Simulation summary

cobalt oxyhydroxide (space group Pnma) was studied in r2SCAN+rVV10, where its magnetic moment per atom equals 0.00 μ_B/atom.
the cesium manganese fluoride Cs2MnF5 (space group P4/mmm) was studied in HSE06 hybrid DFT, where its magnetic moment per atom equals 0.00 μ_B/atom.